Relaxed structures from a DFT study of Co(CO)2 adsorbed on Al/Co-terminated CoAl(110) precovered with 13.2 Al per nm²

They can include metastable forms and reference structures, such as a clean host or a free molecule. Learned potentials proposed many of the starting structures, and made any amorphous part.

A slab (Al44C2Co33O2), relaxed in rev-vdW-DF2 with the first 32 atoms held:
81
Lattice="9.8332 0 0 -3.2777 9.2708 0 0 0 25" pbc="T T F"
Al 0 0 6
Co 2.458 0 6
Al 4.917 0 6
Co 7.375 0 6
Co -0.819 2.318 6
Al 1.639 2.318 6
Co 4.097 2.318 6
Al 6.555 2.318 6
Al -1.639 4.635 6
Co 0.819 4.635 6
Al 3.278 4.635 6
Co 5.736 4.635 6
Co -2.458 6.953 6
Al 0 6.953 6
Co 2.458 6.953 6
Al 4.917 6.953 6
Co 0.819 1.159 8.007
Al 3.278 1.159 8.007
Co 5.736 1.159 8.007
Al 8.194 1.159 8.007
Al 0 3.477 8.007
Co 2.458 3.477 8.007
Al 4.917 3.477 8.007
Co 7.375 3.477 8.007
Co -0.819 5.794 8.007
Al 1.639 5.794 8.007
Co 4.097 5.794 8.007
Al 6.555 5.794 8.007
Al -1.639 8.112 8.007
Co 0.819 8.112 8.007
Al 3.278 8.112 8.007
Co 5.736 8.112 8.007
Al -0.001 0.012 10.021
Co 2.458 0 10.002
Co 7.375 0 10.012
Co -0.813 2.327 9.993
Al 1.655 2.321 10.035
Co 4.109 2.309 10.004
Al 6.567 2.321 10.02
Co 0.819 4.635 9.992
Al 3.28 4.619 10.035
Co 5.736 4.636 10.002
Al -1.642 4.652 10.035
Co 2.451 6.944 9.993
Al 4.905 6.95 10.021
Al -0.017 6.95 10.035
Co 7.363 6.962 10.004
Al 1.639 9.259 10.02
Al 0.011 3.492 11.945
Al 1.627 5.779 11.945
Al 3.291 1.148 11.995
Co 5.776 1.131 12.046
Al 8.221 1.197 12.013
Al 4.931 3.467 11.995
Al 6.54 5.804 11.995
Al -1.653 8.123 11.995
Al 3.25 8.073 12.013
Co 5.696 8.14 12.047
Co 0.841 1.16 12.073
Co 7.368 3.498 12.072
Co 4.103 5.773 12.073
Co 0.796 8.111 12.073
Co 2.507 3.442 12.157
Co -0.869 5.829 12.156
Al 9.759 0.033 14.029
Al 6.61 2.26 14.028
Al 4.86 7.013 14.029
Al 1.713 9.238 14.028
Al 1.118 2.604 14.173
Al -1.197 4.242 14.172
Al 2.833 5.029 14.172
Al 0.517 6.666 14.172
Al 3.806 2.523 14.411
Al -2.17 6.748 14.412
Co 7.374 0.002 14.599
Al 5.734 4.636 14.572
Al -0.819 9.27 14.572
C 8.108 1.043 15.795
C 3.356 8.229 15.789
O 8.469 1.557 16.779
O 2.991 7.713 16.771

A slab (Al44C2Co33O2), relaxed in rev-vdW-DF2 with the first 32 atoms held:
81
Lattice="9.8332 0 0 -3.2777 9.2708 0 0 0 25" pbc="T T F"
Al 0 0 6
Co 2.458 0 6
Al 4.917 0 6
Co 7.375 0 6
Co -0.819 2.318 6
Al 1.639 2.318 6
Co 4.097 2.318 6
Al 6.555 2.318 6
Al -1.639 4.635 6
Co 0.819 4.635 6
Al 3.278 4.635 6
Co 5.736 4.635 6
Co -2.458 6.953 6
Al 0 6.953 6
Co 2.458 6.953 6
Al 4.917 6.953 6
Co 0.819 1.159 8.007
Al 3.278 1.159 8.007
Co 5.736 1.159 8.007
Al 8.194 1.159 8.007
Al 0 3.477 8.007
Co 2.458 3.477 8.007
Al 4.917 3.477 8.007
Co 7.375 3.477 8.007
Co -0.819 5.794 8.007
Al 1.639 5.794 8.007
Co 4.097 5.794 8.007
Al 6.555 5.794 8.007
Al -1.639 8.112 8.007
Co 0.819 8.112 8.007
Al 3.278 8.112 8.007
Co 5.736 8.112 8.007
Al -0.001 0.012 10.021
Co 2.458 0 10.002
Co 7.375 0 10.012
Co -0.813 2.327 9.993
Al 1.656 2.321 10.035
Co 4.109 2.309 10.004
Al 6.567 2.321 10.021
Co 0.819 4.636 9.992
Al 3.28 4.619 10.035
Co 5.736 4.636 10.002
Al -1.641 4.652 10.035
Co 2.452 6.944 9.993
Al 4.905 6.95 10.021
Al -0.017 6.95 10.035
Co 7.363 6.962 10.004
Al 1.64 9.259 10.02
Al 0.011 3.493 11.946
Al 1.628 5.779 11.946
Al 3.292 1.148 11.995
Co 5.776 1.131 12.046
Al 8.221 1.197 12.013
Al 4.932 3.467 11.995
Al 6.54 5.804 11.995
Al -1.653 8.123 11.995
Al 3.251 8.074 12.013
Co 5.696 8.141 12.046
Co 0.842 1.16 12.072
Co 7.369 3.498 12.073
Co 4.103 5.773 12.073
Co 0.797 8.111 12.072
Co 2.508 3.442 12.156
Co -0.869 5.829 12.156
Al 9.759 0.033 14.028
Al 6.611 2.259 14.028
Al 4.861 7.012 14.028
Al 1.713 9.238 14.028
Al 1.12 2.604 14.172
Al -1.196 4.242 14.172
Al 2.835 5.029 14.173
Al 0.518 6.667 14.172
Al 3.808 2.523 14.411
Al -2.169 6.748 14.412
Al 2.458 0.001 14.572
Co 7.375 0 14.597
Al 5.735 4.636 14.572
C 8.112 1.045 15.79
C 3.359 8.229 15.791
O 8.476 1.56 16.773
O 2.996 7.714 16.774

A slab (Al44C2Co33O2), relaxed in rev-vdW-DF2 with the first 32 atoms held:
81
Lattice="9.8332 0 0 -3.2777 9.2708 0 0 0 25" pbc="T T F"
Al 0 0 6
Co 2.458 0 6
Al 4.917 0 6
Co 7.375 0 6
Co -0.819 2.318 6
Al 1.639 2.318 6
Co 4.097 2.318 6
Al 6.555 2.318 6
Al -1.639 4.635 6
Co 0.819 4.635 6
Al 3.278 4.635 6
Co 5.736 4.635 6
Co -2.458 6.953 6
Al 0 6.953 6
Co 2.458 6.953 6
Al 4.917 6.953 6
Co 0.819 1.159 8.007
Al 3.278 1.159 8.007
Co 5.736 1.159 8.007
Al 8.194 1.159 8.007
Al 0 3.477 8.007
Co 2.458 3.477 8.007
Al 4.917 3.477 8.007
Co 7.375 3.477 8.007
Co -0.819 5.794 8.007
Al 1.639 5.794 8.007
Co 4.097 5.794 8.007
Al 6.555 5.794 8.007
Al -1.639 8.112 8.007
Co 0.819 8.112 8.007
Al 3.278 8.112 8.007
Co 5.736 8.112 8.007
Al 0.008 0.01 10.027
Co 2.451 0.006 9.996
Co 7.375 0 9.98
Co -0.81 2.332 10.011
Co 4.102 2.314 10.011
Al 6.563 2.329 10.027
Co 0.812 4.625 10.001
Al 3.274 4.619 10.028
Co 5.744 4.63 9.996
Al -0.015 6.944 10.028
Co 2.456 6.95 9.99
Al 4.915 6.952 10.006
Co 7.37 6.957 10.011
Al 1.638 9.269 10.006
Al 1.647 2.317 10.06
Al -1.642 4.643 10.06
Al 8.192 1.156 11.929
Al 1.636 5.79 11.941
Al 3.273 1.15 11.991
Co 5.727 1.153 12.047
Al 0.007 3.487 11.982
Al 4.921 3.49 11.992
Co 4.106 5.794 12.012
Al 6.549 5.787 11.991
Al -1.627 8.12 11.992
Co 0.816 8.12 12.012
Al 3.274 8.107 12.009
Co 5.734 8.101 12.047
Co 0.832 1.138 12.185
Co 2.501 3.464 12.208
Co 7.351 3.482 12.185
Co -0.846 5.83 12.208
Al 4.838 6.98 14.026
Al 1.69 9.206 14.027
Al 9.509 0.078 14.073
Al 6.737 2.038 14.073
Al 2.995 5.025 14.144
Al 0.462 6.816 14.144
Al 1.146 2.677 14.259
Al -1.135 4.29 14.259
Al 2.281 0.16 14.495
Al 3.915 2.469 14.48
Al 5.945 4.522 14.495
Al -2.255 6.832 14.48
O 7.753 0.535 15.024
C 3.697 8.706 15.044
Co 2.706 7.303 15.203
C 2.222 6.617 16.736
O 1.92 6.189 17.77

A slab (Al44C2Co33O2), relaxed in rev-vdW-DF2 with the first 32 atoms held:
81
Lattice="9.8332 0 0 -3.2777 9.2708 0 0 0 25" pbc="T T F"
Al 0 0 6
Co 2.458 0 6
Al 4.917 0 6
Co 7.375 0 6
Co -0.819 2.318 6
Al 1.639 2.318 6
Co 4.097 2.318 6
Al 6.555 2.318 6
Al -1.639 4.635 6
Co 0.819 4.635 6
Al 3.278 4.635 6
Co 5.736 4.635 6
Co -2.458 6.953 6
Al 0 6.953 6
Co 2.458 6.953 6
Al 4.917 6.953 6
Co 0.819 1.159 8.007
Al 3.278 1.159 8.007
Co 5.736 1.159 8.007
Al 8.194 1.159 8.007
Al 0 3.477 8.007
Co 2.458 3.477 8.007
Al 4.917 3.477 8.007
Co 7.375 3.477 8.007
Co -0.819 5.794 8.007
Al 1.639 5.794 8.007
Co 4.097 5.794 8.007
Al 6.555 5.794 8.007
Al -1.639 8.112 8.007
Co 0.819 8.112 8.007
Al 3.278 8.112 8.007
Co 5.736 8.112 8.007
Co 2.45 0.005 9.996
Al 4.921 0.017 10.028
Co 7.382 0.01 10.001
Al 1.632 2.307 10.027
Co 4.092 2.321 10.011
Co 9.004 2.304 10.011
Co 0.82 4.636 9.98
Al 3.279 4.637 10.006
Co 5.743 4.63 9.996
Al 8.186 4.625 10.027
Co -2.453 6.949 10.011
Al 0.001 6.955 10.006
Co 2.46 6.956 9.99
Al 4.931 6.962 10.028
Al 6.547 2.318 10.06
Al -3.275 9.263 10.06
Al 0.002 3.479 11.929
Al 3.281 8.116 11.941
Al 3.273 1.145 11.992
Al 8.187 1.149 11.982
Co 2.467 3.482 12.046
Al 4.921 3.485 11.991
Co -0.817 5.805 12.046
Al 1.643 5.8 12.008
Co 4.1 5.786 12.012
Al 6.544 5.785 11.992
Al -1.633 8.119 11.991
Co 0.81 8.112 12.012
Co 0.843 1.154 12.184
Co 5.693 1.171 12.209
Co 7.362 3.497 12.184
Co 5.762 8.076 12.209
Al 3.226 4.7 14.027
Al 0.079 6.926 14.027
Al 1.457 2.597 14.073
Al -1.315 4.557 14.073
Al 4.453 7.09 14.145
Al 1.923 8.88 14.146
Al 9.33 0.345 14.259
Al 7.049 1.958 14.259
Al 2.249 0.113 14.495
Al 4.279 2.165 14.48
Al 5.912 4.476 14.495
Al 7.171 7.074 14.48
O 0.44 4.099 15.021
C 1.219 5.199 15.041
Co 2.21 6.602 15.206
C 2.687 7.277 16.746
O 2.983 7.696 17.785

A slab (Al44C2Co33O2), relaxed in rev-vdW-DF2 with the first 32 atoms held:
81
Lattice="9.8332 0 0 -3.2777 9.2708 0 0 0 25" pbc="T T F"
Al 0 0 6
Co 2.458 0 6
Al 4.917 0 6
Co 7.375 0 6
Co -0.819 2.318 6
Al 1.639 2.318 6
Co 4.097 2.318 6
Al 6.555 2.318 6
Al -1.639 4.635 6
Co 0.819 4.635 6
Al 3.278 4.635 6
Co 5.736 4.635 6
Co -2.458 6.953 6
Al 0 6.953 6
Co 2.458 6.953 6
Al 4.917 6.953 6
Co 0.819 1.159 8.007
Al 3.278 1.159 8.007
Co 5.736 1.159 8.007
Al 8.194 1.159 8.007
Al 0 3.477 8.007
Co 2.458 3.477 8.007
Al 4.917 3.477 8.007
Co 7.375 3.477 8.007
Co -0.819 5.794 8.007
Al 1.639 5.794 8.007
Co 4.097 5.794 8.007
Al 6.555 5.794 8.007
Al -1.639 8.112 8.007
Co 0.819 8.112 8.007
Al 3.278 8.112 8.007
Co 5.736 8.112 8.007
Co 2.453 0.004 10.011
Co -0.82 2.317 9.98
Al 1.647 2.328 10.027
Co 4.09 2.324 9.996
Al 6.554 2.316 10.006
Al -1.632 4.647 10.027
Co 0.829 4.649 10.011
Co 5.741 4.632 10.011
Co -2.45 6.948 9.996
Co 2.451 6.943 10.001
Al 4.913 6.936 10.028
Al 1.624 9.261 10.028
Co 4.095 9.268 9.99
Al 6.554 9.269 10.006
Al 3.286 4.635 10.06
Al -0.003 6.961 10.06
Al -0.002 3.474 11.929
Al 3.274 8.108 11.941
Co 0.817 1.149 12.046
Al 3.289 1.168 11.992
Co 5.733 1.168 12.012
Al 8.19 1.154 12.008
Al 4.912 3.468 11.991
Co 7.366 3.471 12.046
Al 1.646 5.805 11.982
Al 6.56 5.808 11.992
Al -1.645 8.105 11.991
Co 5.745 8.112 12.013
Co 2.471 3.456 12.184
Co -0.844 5.8 12.184
Co 4.14 5.782 12.209
Co 0.793 8.148 12.209
Al 9.754 0.027 14.027
Al 6.607 2.253 14.026
Al 1.315 2.396 14.073
Al -1.457 4.357 14.073
Al 4.632 7.345 14.146
Al 2.102 9.134 14.145
Al 2.784 4.995 14.26
Al 0.503 6.608 14.259
Al 3.92 2.478 14.495
Al 5.554 4.788 14.48
Al -2.249 6.84 14.495
Al -0.616 9.15 14.48
C 8.615 1.754 15.042
O -0.441 2.854 15.021
Co 7.623 0.352 15.205
C 3.863 8.947 16.744
O 3.562 8.527 17.781

A slab (Al44Co32), relaxed in rev-vdW-DF2 with the first 32 atoms held:
76
Lattice="9.8332 0 0 -3.2777 9.2708 0 0 0 25" pbc="T T F"
Al 0 0 6
Co 2.458 0 6
Al 4.917 0 6
Co 7.375 0 6
Co -0.819 2.318 6
Al 1.639 2.318 6
Co 4.097 2.318 6
Al 6.555 2.318 6
Al -1.639 4.635 6
Co 0.819 4.635 6
Al 3.278 4.635 6
Co 5.736 4.635 6
Co -2.458 6.953 6
Al 0 6.953 6
Co 2.458 6.953 6
Al 4.917 6.953 6
Co 0.819 1.159 8.007
Al 3.278 1.159 8.007
Co 5.736 1.159 8.007
Al 8.194 1.159 8.007
Al 0 3.477 8.007
Co 2.458 3.477 8.007
Al 4.917 3.477 8.007
Co 7.375 3.477 8.007
Co -0.819 5.794 8.007
Al 1.639 5.794 8.007
Co 4.097 5.794 8.007
Al 6.555 5.794 8.007
Al -1.639 8.112 8.007
Co 0.819 8.112 8.007
Al 3.278 8.112 8.007
Co 5.736 8.112 8.007
Al 0.006 0.01 10.013
Co 2.458 0 10.003
Co 7.375 0 9.996
Co -0.814 2.325 10.001
Al 1.652 2.32 10.043
Co 4.101 2.315 9.998
Al 6.563 2.326 10.013
Al -1.641 4.649 10.043
Co 0.819 4.636 10.001
Al 3.28 4.622 10.043
Co 5.736 4.636 10.003
Co 2.453 6.946 10.001
Al 4.909 6.945 10.013
Al -0.014 6.951 10.043
Co 7.371 6.956 9.998
Al 1.633 9.261 10.013
Co 5.757 1.144 11.998
Al 3.287 1.157 11.997
Al 8.202 1.17 12
Al 0.008 3.488 11.96
Al 4.921 3.468 11.997
Al 1.631 5.783 11.96
Al 6.551 5.803 11.997
Al -1.648 8.114 11.997
Al 3.27 8.101 12.001
Co 5.715 8.127 11.998
Co 0.826 1.15 12.085
Co 7.364 3.479 12.085
Co 4.108 5.791 12.085
Co 0.813 8.121 12.085
Co 2.491 3.454 12.167
Co -0.852 5.817 12.167
Al 5.065 0.002 14.059
Al 6.603 2.178 14.059
Al 4.869 7.094 14.059
Al 6.407 9.27 14.059
Al 1.067 2.572 14.206
Al -1.209 4.182 14.206
Al 2.847 5.09 14.206
Al 0.571 6.699 14.206
Al 3.792 2.534 14.4
Al -2.154 6.738 14.4
Al 2.458 0.001 14.456
Al 5.735 4.636 14.456
